According to DFT-PBEsol, Ca2Pd3Ga (space group R-3m) has a formation energy of -0.79 eV/atom. According to DFT-r2SCAN, TaAl2 (space group No. 65) has a formation energy of -0.27 eV/atom. At the DFT-HSE06 level, CoMo3 (space group No. 71) shows a formation energy of 0.13 eV/atom. At the PET-OMat-S (machine-learned potential) level, KLi4NBr2 (space group R-3m) shows a formation energy of -1.04 eV/atom. At the DFT-HSE06 level, CoFeSb (space group No. 129) shows a formation energy of -0.20 eV/atom. At the mBEEF level, PtNi3Si2 (space group No. 99) shows a formation energy of -0.58 eV/atom. According to PET-OMat-S (machine-learned potential), Ga5N2As3 (space group I-4m2) has a formation energy of -0.17 eV/atom. According to DFT-PBEsol, beta-Nb2C has a formation energy of -0.56 eV/atom. As measured, Nb2C (phase not stated) has a formation enthalpy of -45.4 kcal/mol (298 K).